Q: What does MACE-MPA-0 (machine-learned potential) give for orthorhombic MoGeSi in No. 62?
A: The arithmetic mean of the Voigt and Reuss shear moduli is 120.1 GPa and the polycrystalline Young's modulus (Hill) is 297.8 GPa.